Computed values

* CdHgZnSe$_{3}$ [#156], (11-20) slab, 8.6 Å film: GGA-PBEsol (remark: doubtful: it includes the strain energy of another functional's geometry) surface energy 0.32 J/m²
* rutile GeO2 [P42/mnm], under -2% of biaxial strain in the (001) plane: GGA-PBEsol computed widest gap in the density of states around E$_{F}$ 1.764 eV, computed energy separation between the highest filled and lowest empty states 1.764 eV; vs lab value: unstrained GeO2 (rutile, P42/mnm): band gap 4.68 eV
* Ga$_{3}$P$_{2}$As [#44], (100) slab, 7.8 Å film: GGA-PBEsol surface energy 0.80 J/m²
* ZnI$_{2}$ (zinc diiodide), Br at the I position (Br$_\text{I}$) in a sheet, 1 in 24: r²SCAN substitution energy -0.44 eV